At the GGA-PBE level, Cd8ZnHg3S2Se10 in P1 shows a mixing enthalpy with respect to Cm Cd4Hg2SSe5 and Cm Cd4Zn2SSe5 of -0.187 meV per atom.